With DFT (PBEsol), we obtain for the (001) surface of Cu4TiS4 (I-42m) (21.4 Å film) (remark: doubtful: it includes the strain energy of another functional's geometry) a specific surface energy of 0.30 J m-2.